Simulation summary

Compound, System, Method, Remark, Result
"SiO2(101) (α-cristobalite, 4.9 OCH3 nm⁻²)", "Si atom (in C3H9Si; bonded to 3 C, and to O of the surface) of reacted SiMe3(NMe2) (split into C3H9Si (on O) and C3H9N (with CH3 from the slab, with no bond to the surface)), coverage = 0.61/nm2", r2SCAN ΔSCF on r2SCAN+rVV10 geometries, not checked against measurements; other products may be lower, "EB(Si 2p3/2) − EB(Si 2p3/2, Si bonded to N and 3 C in SiMe3(NMe2) gas) -0.32 eV; initial-state Si 2p3/2 core-level shift vs. Si bonded to N and 3 C in gas-phase Me3SiNMe2 0.21 eV; CLS_FS of Si 2p3/2 with respect to Si bonded to N and 3 C in gaseous SiMe3(NMe2) -0.53 eV"
OH-terminated m-HfO2(001) (7.6 bridging OH nm⁻²), "N atom (in C8H25N4Sn; bonded to 2 C and Sn) of reacted Sn(NMe2)4 (turned into C8H25N4Sn (with H from the slab, on Hf and O)), coverage = 0.95/nm2", r2SCAN on r2SCAN+rVV10 geometries, other products may be lower, "ground-state Bader charge of N -1.30 e; Bader atomic charge q(N) in the core-hole final state, hole charge counted -1.19 e; screening electrons gained by the adsorbate with the core hole (Bader count, which overstates charge transfer) 0.16"